Simulation summary

[PBEsol] MnNa₂F₆ (space group #12), at the lattice parameters of Ag₂MnF₆: net magnetic moment μ = 0.3 μ_B/atom
[RS-DDH] CuAg₂F₄ (space group #64), (001) in-plane biaxial strain of +0.5%: net magnetic moment μ = 0.1 μ_B/atom